First-principles data

Compound  Symmetry  Method  Remark  max. atomic moment [μB]  Spontaneous magnetization [T]  Absolute value of the spin polarization at EF [%]  Energy gain of the FM state over the most stable alternative spin configuration [meV per magnetic atom]
Cu3Co6Se8  R-3m  r²SCAN  -  2.05  0.00  0.00  -154.6
Y2Fe3RhGe4  P-4m2  r²SCAN  -  2.94  0.60  23  13
In₂VAsSe₆  P2₁/m, #11  r²SCAN+rVV10  the magnetic order is undecided  1.78  0.09  77  1
Mg₈Co₃Cu₅Sb₈  R3m, #160  r²SCAN  the magnetic order is undecided  1.11  0.08  31  3